First-principles data

| formula | space group | case | method | Ta-Al bond length (most elongated bond of this type) under a tensile strain of 15% [Å] |
|---|---|---|---|---|
| tantalum trialuminide (TaAl3) | I4/mmm | D022 structure, in uniaxial strain normal to (001), lateral lattice held | DFT-r2SCAN | 3.105 |